Compound & Space group & Method & N(E$_{F}$) [per eV per atom] \\
\hline
La4Co3 & R-3m & DFT (r2SCAN) & 0.35 \\